Simulation summary

CoCl2(10-14) + 1 CoCl2 unit, ligand transfer Cl* + Al(CH3)3 → CH3* + AlCl(CH3)2, which hands CH3 to the added Co atom (originally bonded to 4 Cl), surface unit cell of 1.49 nm² by r2SCAN+rVV10 (remark: the saddle covers only part of the step) -> r(C-Co) at the TS, bond formed 2.76 Å, r(Al-Cl) at the TS, bond formed 2.39 Å, aluminum-carbon distance in the transition-state geometry, for the bond that breaks 1.99 Å, chlorine-cobalt distance in the transition-state geometry, for the bond that breaks 2.21 Å, lower bound on ν‡, the imaginary frequency at the saddle point 109 1/cm
antipolar orthorhombic (Pbca) Hf0.25Zr0.75O2 with Sr on 6.25% of the cation sites and compensating vacancies on 3.12% of the O sites, stress-free, one quasi-random Zr23Hf7Sr2O62 cell by LDA (remark: not checked against measurements) -> pseudocubic lattice parameter, shortest axis 4.978 Å, intermediate pseudocubic lattice parameter 5.073 Å, longest edge of the pseudocubic cell 5.229 Å
hexagonal La2O3 (space group P-3m1, No. 164), complex of a Hf-for-La substitution and a Sr-for-La substitution, charge +1, spin 1/2, about C1 symmetry, nucleus: O with 1 Hf at 2.01 Å and 3 La at 2.52 to 2.81 Å, part of the defect, 2.42 Å from the atom with the most spin by HSE06 (remark: a lower, rearranged state exists) -> smallest-magnitude principal value of the ¹⁷O hyperfine tensor -4.29 MHz, ¹⁷O A-tensor eigenvalue of intermediate magnitude -5.40 MHz, ¹⁷O principal hyperfine coupling constant (largest in magnitude) -114 MHz, core spin-polarisation contribution to A_iso(¹⁷O) 31.6 MHz
cubic NbC (space group Fm-3m, No. 225), Sb diffusion via vacancies, occupying the C lattice site, associated with a missing C atom by PBEsol on r2SCAN geometries (remark: not checked against measurements; the ideal crystal is unstable in this method; activation energies built on it missed their lab check) -> activation energy for migration in three dimensions 3.15 eV, peak energy of the highest impurity–vacancy exchange step, measured from the most strongly bound impurity–vacancy pair 2.96 eV
4H-SiC, complex of a Mg-for-Si substitution and a Si-on-C antisite, 4H polytype, charge 0, on the Si site with 4 C at 1.88 to 1.89 Å and the C site with 4 Si at 1.89 Å, atom: Mg with 4 C at 2.02 to 2.25 Å and 4 Si at 2.44 to 2.55 Å, part of the defect by HSE06 ΔSCF on r2SCAN geometries (remark: such values missed their lab check, which had only other elements; the frozen core may make Mg's shifts 10 to 20% too large) -> Mg 2p BE shift referenced to the magnesium-on-silicon defect with charge -2 1.54 eV
gas-phase dissociation Pt(CO)2(py) → Pt(CO)(py) + CO, py: pyridine by PBE0-D3(BJ)//ωB97X-D3(BJ) (remark: not checked against measurements) -> energy required to break the bond at T = 0 K 0.78 eV
the third transition state in the aqueous cleavage of the Ge-Ge bond of Ge(OH)F2-GeH3 (a cluster model of germanium) by F⁻, 3 further explicit waters, etchant at 1 mol/L, associative path; at this point: 2 H transfers by B3LYP-D4/C-PCM -> d(Ge–Ge) for the bond to the leaving group 4.884 Å, unsigned wavenumber of the imaginary mode 610 1/cm
zinc-blende InP (space group F-43m), Si on In's site next to a vacancy of In, in its lowest form at each charge by HSE06 -> minimum principal component of the elastic dipole tensor, charge state -1, Fermi level at the valence band maximum (positive for expansion) -17.2 eV, second-largest principal value of the elastic dipole tensor P_ij at q = -1 with the Fermi level at the valence band edge (positive sign for expansion) -13.8 eV, highest principal component of the elastic dipole tensor, P_max (charge state -1, Fermi level at the valence band maximum, positive for expansion of the host) -10.7 eV
In-Ga-Zn oxide (amorphous, 3:1:1 metal atomic ratio), O atom (bonded to 3 In at 2.09 to 2.19 Å), no defects, quench #6 by r2SCAN with semicore states (remark: such values missed their lab check; a learned potential made the glass) -> ¹⁷O C_Q 4.20 MHz
amorphous HfO2 film on amorphous InGa3Zn2O8, O atom (bonded to 2 Ga at 1.96 to 1.99 Å, 1 In at 2.07 Å and 1 Zn at 2.15 Å; 4.0 Å from the defect's centre; 2.6 Å into the amorphous InGa3Zn2O8 from the interface) at an O vacancy with 2 N in place of 2 O beside it (charge 0; 0.2 Å into the amorphous InGa3Zn2O8 from the interface) in a stack by HSE06 ΔSCF (remark: atoms' shifts narrowly missed their lab check; one small model of the interface; includes a wider rearrangement of the stack; atoms move off their sites) -> ΔE_B(O 1s) referenced to the average line position inside the a-InGa3Zn2O8 layer without the defect 0.07 eV
gas-phase abstraction Ru(Me-amd)2(CO)2 + OH → Ru(CH3NC(CH3)NCH2)(Me-amd)(CO)2 + H2O, Me-amd: N,N'-dimethylacetamidinate by r2SCAN-D4//ωB97X-D3(BJ) (remark: the same calculation in ωB97M-V missed its lab check on transition metals' reaction enthalpies) -> Δ_rH(298 K) -145.1 kJ mol⁻¹
cubic AlRh (space group Pm-3m, No. 221), Ta diffusion via vacancies, occupying the Rh lattice site, associated with a missing Rh atom by optB86b-vdW on r2SCAN geometries -> magnetic moment of Ta in the lowest-energy state 0 Bohr magnetons
N_O point defect close to the interface of amorphous SiO2 on amorphous InGaZnO4, z = 1.1 Å into amorphous InGaZnO4, with z = 0 at interface 2 by HSE06 (remark: one site in one model; a metastable level; includes a wider rearrangement of the stack; this method missed its lab check) -> E_t − E_v (+2/+1), a-InGaZnO4 1.50 eV, E_t − E_v (+1/0), a-InGaZnO4 1.06 eV
inverse spinel SnZn2O4 (space group P4122, No. 91), Ru-for-Sn substitution by DD-RSH-CAM -> nearest-neighbor Ru-O distance (charge state -1) 2.02 Å, displacement of Ru from the lattice site in charge state -1 0.04 Å
H-terminated diamond(111), one H per top-layer C atom, etch step (*C)3CH + NF2(g) → (*C)3C• + NHF2(g) (NF2• taking H), 0.88 nm² supercell by HSE06-D3(BJ)//r2SCAN+rVV10 (remark: this method missed its lab check on barriers; a state is metallic, and so sensitive to the k-mesh; its electronic state is in doubt; semilocal DFT tends to lower or remove radicals' barriers) -> activation barrier relative to the adsorbed reactants 1.02 eV, effective activation energy E_a,eff (largest rise from any state to any subsequent state, desorption included) 1.24 eV
HfO2/nitrided SiO2/Si(001), Hf atom (bonded to 6 O at 1.93 to 2.24 Å; 1.3 Å into the amorphous HfO2 from the SiO2/HfO2 interface nearest the channel's lower face) in a stack by r2SCAN ΔSCF on HSE06 geometries (remark: atoms' shifts narrowly missed their lab check; one small model of the interface; a final state kept from drawing electrons into an empty level; the frozen core made Hf's shifts 21% too large in test molecules) -> Hf 4f chemical shift from the average binding energy in the bulk-like region of the amorphous HfO2 0.04 eV
interstitial O near the interface of orthorhombic Hf0.5Zr0.5O2(100) on amorphous SiO2, 0.4 Å into the orthorhombic Hf0.5Zr0.5O2 from interface 1, bonded to 1 Hf + 2 O at charge +2, bonded to 1 Hf + 1 Si + 1 Zr at charge -2 by HISS (remark: one site in one model; the defect moves or rebonds away from this site; its depth differs with its charge; the same calculation in HSE06 missed its lab check) -> trap level E_t(+1/0) referenced to E_V of orthorhombic Hf0.5Zr0.5O2 1.98 eV
beta-Si3N4, complex of a C-for-Si substitution and a vacancy on the N sublattice, 3-fold Si-coordinated N site, mean distance 1.74 Å, total magnetic moment 1 μB for q = -2 and 0 μB for q = -3, metastable configuration for q = -3 by r2SCAN (remark: the same atoms are lower as another defect; such values missed their lab check) -> emission linewidth at 0 K for hole capture by the -3 charge state 0.60 eV
clean Ni(111), ordered monolayer of the amine C6H7N (R-NH2 → RNH2*, R = phenyl) by optB88-vdW on rev-vdW-DF2 geometries (remark: this kind of calculation missed its lab check) -> most stable coverage by energy per molecule (among 3.21, 3.85 and 4.81) 3.21 molecules/nm²
amorphous In2O3, In atom (neighbours O at 2.09, 2.13, 2.13, 2.16, 2.41 and 2.62 Å; nearest metal In at 3.06 Å; 2.49 Å from the defect) at an O vacancy (charge +2; the missing O was bonded to 4 In; nearest metals In at 2.3 Å, In at 2.5 Å, In at 2.5 Å, In at 2.7 Å and In at 3.7 Å) by HSE06 ΔSCF on r2SCAN geometries (remark: not checked against measurements; a learned potential made the glass; without the cell's charged background, about 0.2 eV higher per unit of positive charge) -> In 3d chemical shift in binding energy, referenced to the average of all In sites in the defect-free film 0.40 eV
the reaction Cu(cyclo[CCHCHCHCH])(P(CH3)3)* → Cu(P(CH3)3)* + cyclo[CCHCHCHCH]* on Al/Cu-terminated η2-CuAl(001) (axes b < c < a) by rev-vdW-DF2 (remark: this method puts whole depositions too far uphill) -> ΔE of reaction with adsorbates at infinite separation -0.25 eV
tetragonal Al3Ta (space group I4/mmm, No. 139), D022, uniaxial [001] tension under a fixed hydrostatic pressure of 8 GPa, all other stress components relaxed, stress and strain taken as increments from the hydrostatic state by r2SCAN (remark: past the first instability in r2SCAN) -> volumetric strain at a tensile strain of 32.5% 25.5 %
aqueous ionization of [Hg(C3H3O4)(H2O)4]⁺ to [Hg(C3H3O4)(OH)(H2O)2] and H⁺ accompanied by H2O loss, ligand, in any protonation state: malonate by ωB97M-V/SMD//B3LYP-D4 with 12 explicit outer waters (remark: this method missed its lab check; the method's mean absolute error on like measurements is 1.6 log units) -> ionisation constant pKa at 25 °C 4.9, standard Gibbs free energy of reaction at 25 °C 28.1 kJ mol⁻¹
P in-diffusion saddle point for the mixed Al–Sc termination of Al3Sc(111), P coverage 1.1 atoms/nm², between the most stable subsurface sites at depths of up to 2.15 Å and 2.15–4.3 Å by rev-vdW-DF2 (remark: the saddle leads to a state with a displaced host atom) -> perpendicular height of phosphorus measured from the outermost atoms of the clean surface -3.75 Å, shortest P–Al distance 2.29 Å, shortest P–Sc distance 2.66 Å, AIM atomic charge q_P -2.39 e
gaseous Nb(OH)2, name: dihydroxoniobium by G0W0@ωB97X-D3(BJ)//ωB97X-D3(BJ) (remark: not checked against measurements) -> vertical ionization energy from occupied level 1 (counted from the HOMO, degenerate levels as one) 7.2 eV, vertical ionization energy from occupied level 2 (counted from the HOMO, degenerate levels as one) 7.5 eV, vertical ionization energy from occupied level 3 (counted from the HOMO, degenerate levels as one) 11.7 eV, vertical ionization energy from occupied level 4 (counted from the HOMO, degenerate levels as one) 12.4 eV, vertical ionization energy from occupied level 5 (counted from the HOMO, degenerate levels as one) 15.7 eV, vertical ionization energy from occupied level 6 (counted from the HOMO, degenerate levels as one) 17.9 eV
Nb adatom on a free-standing 1T-HfS2 monolayer with a nearest-neighbour S divacancy across the layer, one vacancy in the top and one in the bottom face by rev-vdW-DF2 on r2SCAN+rVV10 geometries (remark: the same calculation in r2SCAN+rVV10 missed its lab check) -> depth of the deepest binding site below the free-atom energy (positive if bound) 5.73 eV, saddle-point energy for passing through, measured from the free-atom limit -3.98 eV, relative energy of the deepest site (zero: adatom on pristine sheet) -0.47 eV, E_TS for penetration vs. adatom on the pristine sheet 1.29 eV
amorphous silicon oxycarbide with 9% C and no H (modelled as Si42C10O64), reaction Si-C + H2S → Si-SH + H-C of one molecule with one Si-C bond, at one 1.97 Å bond picked for a low product, with the attacked Si bonded to 3 O and 1 C, and the leaving C to 4 Si at angles of 100°, 110° and 111° to the bond by PBE0-D3(BJ) on r2SCAN+rVV10 geometries (remark: the glass is a bond-switching model; the highest of 2 saddles) -> calculated E_g(Γ) at the transition state 6.48 eV
the reaction N2H4* → 2 NH2* on Rh(111) precovered with 9.9 CO per nm², 1.01 nm² cell by harmonic transition-state theory on RPBE//rev-vdW-DF2 (remark: any barrier to entering the layer is left out) -> common logarithm of the reaction probability per surface collision from the gas phase at 300 °C, layer blocking not included -10.6
zinc blende GaAs (space group F-43m, No. 216), Mn-for-Ga substitution, charge -1, spin 5/2, about Td symmetry, nucleus: Ga with 4 As at 2.42 to 2.47 Å, 4.02 Å from the atom with the most spin, mean of 12 alike by r2SCAN on HSE06 geometries -> site spin magnetisation (Voronoi-cell integration) 0.014 electrons
In-Ga-Zn oxide (amorphous, 1:1:2 metal atomic ratio), O atom (bonded to 1 In and 2 Ga; 3.51 Å from the defect) at an O vacancy (charge +2; the missing O was bonded to 1 Ga and 2 Zn; nearest metals Zn at 2.4 Å, Zn at 2.5 Å, Ga at 3.0 Å, Zn at 3.1 Å and Ga at 3.3 Å) by LAK on r2SCAN geometries (remark: such values missed their lab check; a learned potential made the glass) -> ¹⁷O C_Q 5.06 MHz
amorphous ternary oxide containing indium and gallium in a mole ratio of 3 to 1, H atom (of a hydroxyl; nearest O at 0.977 and 1.97 Å; its O has In at 2.24 Å (which has 6 O), In at 2.40 Å (6 O), In at 2.47 Å (6 O)) at interstitial H (charge +1; as a hydroxyl; nearest metals In at 2.4 Å, In at 2.6 Å, In at 2.6 Å, In at 2.8 Å and In at 2.9 Å) by HSE06 on r2SCAN geometries (remark: such values missed their lab check, which had only other elements; a learned potential made the glass) -> ²H quadrupole coupling constant C_Q 0.260 MHz, quadrupolar asymmetry 0.04
SiO2/Si(001) interface (model 2), Si dangling bond (backed by three Si, a model of the Pb1 centre) near the interface, 1.1 Å into the Si from interface 2, total charge 0, reaction: Si• + H2O → Si-OH + H by r2SCAN (remark: one path at one site in one model; the released atom ends up bonded, not free; not checked against measurements) -> initial-state energy relative to the isolated neutral dangling bond and gas-phase H2O 0.00 eV, apparent activation energy relative to the separated neutral dangling bond and gas-phase H2O 0.83 eV, final-state energy relative to the isolated neutral dangling bond and gas-phase H2O 0.11 eV